Computed values

MoW2Se2Te4 (space group P3m1) | rev-vdW-DF2 | computed band gap 0.27 eV
Ir2CoAl4 (space group P4/mmm), on the lattice of Cu2CoAl4 | r²SCAN+rVV10 | computed band gap 0.00 eV